{"compound": "subsurface interstitial B beneath the Mo/Si-terminated tetragonal MoSi₂(110) surface", "system": "1.9 B atoms/nm², most stable site up to 2.15 Å deep", "method": "rev-vdW-DF2", "remark": "metastable, as a structure with a displaced host atom lies lower", "height of B above the clean surface's top atoms [Å]": -0.96, "distance from B to the nearest Si [Å]": 2.02, "distance from B to the nearest Mo [Å]": 2.34, "Bader charge of B [e]": -1.53}